- interface of GaP with GaAs grown on GaAs₀.₅P₀.₅(110): HSE06+SOC conduction band offset of the second layer with respect to the first layer -0.110 eV, valence band offset of the first layer with respect to the second layer -0.560 eV, calculated band gap E_g of the first layer 2.10 eV, calculated band gap E_g of the second layer 1.43 eV
- interface of InAs with In₀.₁₂₅Ga₀.₈₇₅As₀.₃₁₂₅Sb₀.₆₈₇₅ grown on GaSb(001): HSE06+SOC conduction band offset of the second layer with respect to the first layer 0.536 eV, valence band offset of the first layer with respect to the second layer -0.497 eV, calculated band gap E_g of the first layer 0.263 eV, calculated band gap E_g of the second layer 0.302 eV
- interface of GaAs with AlAs₀.₀₆₂₅P₀.₉₃₇₅ grown on GaAs(110): HSE06+SOC conduction band offset of the second layer with respect to the first layer -0.171 eV, valence band offset of the first layer with respect to the second layer 0.884 eV, calculated band gap E_g of the first layer 1.30 eV, calculated band gap E_g of the second layer 2.02 eV
- interface of InAs with In₀.₂₅Al₀.₃₁₂₅Ga₀.₄₃₇₅Sb grown on AlSb(110): HSE06+SOC conduction band offset of the second layer with respect to the first layer 1.20 eV, valence band offset of the first layer with respect to the second layer -0.511 eV, calculated band gap E_g of the first layer 0.135 eV, calculated band gap E_g of the second layer 0.828 eV
- interface of In₀.₆₂₅Ga₀.₃₇₅As with In₀.₁₂₅Al₀.₇₅Ga₀.₁₂₅As₀.₈₇₅P₀.₁₂₅ grown on InP(110): HSE06+SOC conduction band offset of the second layer with respect to the first layer 0.732 eV, valence band offset of the first layer with respect to the second layer 0.341 eV, calculated band gap E_g of the first layer 0.553 eV, calculated band gap E_g of the second layer 1.63 eV
- interface of In₀.₇₅Ga₀.₂₅As₀.₉₃₇₅Sb₀.₀₆₂₅ with GaAs₀.₈₁₂₅Sb₀.₁₈₇₅ grown on InP(001): HSE06+SOC conduction band offset of the second layer with respect to the first layer 0.350 eV, valence band offset of the first layer with respect to the second layer -0.101 eV, calculated band gap E_g of the first layer 0.342 eV, calculated band gap E_g of the second layer 0.590 eV
- interface of InAs with InAs₀.₁₂₅P₀.₈₇₅ grown on InP(001): HSE06+SOC conduction band offset of the second layer with respect to the first layer 0.415 eV, valence band offset of the first layer with respect to the second layer 0.501 eV, calculated band gap E_g of the first layer 0.319 eV, calculated band gap E_g of the second layer 1.23 eV
- InP/In0.25Al0.75As on InP(001): HSE06+SOC conduction band offset of the second layer with respect to the first layer 0.509 eV, valence band offset of the first layer with respect to the second layer -0.140 eV, calculated band gap E_g of the first layer 1.38 eV, calculated band gap E_g of the second layer 1.75 eV
- interface of In₀.₅₆₂₅Ga₀.₄₃₇₅As with In₀.₉₃₇₅Ga₀.₀₆₂₅As₀.₅P₀.₅ grown on InP(001): HSE06+SOC conduction band offset of the second layer with respect to the first layer 0.0965 eV, valence band offset of the first layer with respect to the second layer 0.157 eV, calculated band gap E_g of the first layer 0.601 eV, calculated band gap E_g of the second layer 0.854 eV
- interface of In₀.₁₂₅Al₀.₈₇₅N with In₀.₁₂₅Al₀.₇₅Ga₀.₁₂₅N grown on In₀.₁₂₅Al₀.₇₅Ga₀.₁₂₅N(0001): HSE06+SOC conduction band offset of the second layer with respect to the first layer -0.174 eV, calculated band gap E_g of the first layer 4.38 eV, calculated band gap E_g of the second layer 4.10 eV
- Al0.375Ga0.625As/In0.0625Al0.9375As0.9375P0.0625 on GaAs(001): HSE06+SOC conduction band offset of the second layer with respect to the first layer -0.198 eV, valence band offset of the first layer with respect to the second layer 0.317 eV, calculated band gap E_g of the first layer 1.81 eV, calculated band gap E_g of the second layer 1.93 eV
- interface of SrSnO₃ with KTaO₃ grown on SrSnO₃(001): a dielectric-dependent hybrid+SOC (remark: this method failed a lab check: barrier for electrons) conduction band offset of the second layer with respect to the first layer -0.124 eV